Simulation summary

| formula | space group | method | electronic density of states near the Fermi level (within about 0.2 eV) [states/eV per atom] |
|---|---|---|---|
| Zr$_{2}$N | P4$_{2}$/mnm, tetragonal | DFT (PBEsol) | 0.512 |